1. YRhBi (space group F-43m): r2SCAN+rVV10 theoretical density 9.25 g/cc, ΔE vs. competing phases 14 meV atom⁻¹, cohesive energy per atom 5.08 eV per atom, DOS(E_F) 0.94 per eV per atom
2. PbCa (space group P4/mmm): r2SCAN+rVV10 theoretical density 7.11 g/cc, ΔE vs. competing phases -48 meV atom⁻¹, cohesive energy per atom 3.32 eV per atom, DOS(E_F) 0.32 per eV per atom
3. PtRb₂P₂ (space group Cmcm): DFT (r2SCAN) theoretical density 4.90 g/cc, ΔE vs. competing phases -9 meV atom⁻¹, cohesive energy per atom 3.44 eV per atom
4. Ba2LaAlO5 (space group Fmmm): DFT (r2SCAN) theoretical density 6.07 g/cc, cohesive energy per atom 6.11 eV per atom
5. Ti2NbO2N3 (space group Cmcm): DFT (r2SCAN) theoretical density 4.61 g/cc, cohesive energy per atom 6.59 eV per atom
6. NbO₄Cl (space group Pnc2): r2SCAN+rVV10 theoretical density 3.63 g/cc, cohesive energy per atom 4.78 eV per atom
7. Rh₆LiB₄ (space group P6̄m2): DFT (r2SCAN) theoretical density 8.96 g/cc, cohesive energy per atom 5.63 eV per atom, DOS(E_F) 0.519 per eV per atom
8. PbRhLi₂ (space group F4̄3m): DFT (r2SCAN) theoretical density 8.33 g/cc, ΔE vs. competing phases -8 meV atom⁻¹, cohesive energy per atom 3.19 eV per atom, DOS(E_F) 0.46 per eV per atom
9. CdLa₂O₂Se₂ (space group P4₂/nmc): DFT (r2SCAN) theoretical density 6.18 g/cc, ΔE vs. competing phases -13 meV atom⁻¹, cohesive energy per atom 5.47 eV per atom [observed: density 6.256 g/cm³ (tetragonal, calculated from X-ray cell)]
10. Te₃O₅F₂ (space group P2₁): r2SCAN+rVV10 theoretical density 5.38 g/cc, ΔE vs. competing phases 49 meV atom⁻¹, cohesive energy per atom 3.74 eV per atom
11. aluminium oxyfluoride (AlOF) (space group Pmn2₁): DFT (r2SCAN) theoretical density 3.67 g/cc, ΔE vs. competing phases 94 meV atom⁻¹, cohesive energy per atom 5.90 eV per atom
12. CsOH (space group Cmc21): DFT (r2SCAN) theoretical density 4.48 g/cc, ΔE vs. competing phases -166 meV atom⁻¹, cohesive energy per atom 3.36 eV per atom